A gold-on-silicon substitution (AuSi) in 4H-SiC in #186 (4H structure, hexagonal Si lattice site, charge-neutral, spin moment 3 μB) was studied in r2SCAN meta-GGA, where its Au–C interatomic distance (3 closest C neighbours) equals 2.12 Å, its longitudinal force constant ΦL(Au–C) for the 3 C atoms nearest to Au equals 6.4 eV/Å², its separation between gold and its 4th closest neighboring carbon atom equals 2.14 Å and its spring constant along the line from gold to the 4th closest carbon atom equals 5.9 eV/Å².